Task: estimate the r2SCAN with semicore states result for a Zn atom (bonded to 4 O at 1.91 to 2.09 Å) in amorphous InGaZnO4 of low density (5.53 g/cm³) (defect-free, quenched sample 2) (remark: such values missed their lab check; a learned potential made the glass).
Answer: ⁶⁷Zn quadrupolar coupling constant C_Q 24.4 MHz